Computed values

compound, case, theory, remark, stable charge with the Fermi level at the VBM of amorphous In3GaZn2O8 [e], stable charge with the Fermi level at the CBM of amorphous In3GaZn2O8 [e]
Zn on Hf's site near the interface of amorphous HfO2 on amorphous In3GaZn2O8, "5.8 Å into the amorphous HfO2 from interface 2, at a site bonded to 6 O", HISS, one site in one model; shallow levels aren't counted, 0.00, -2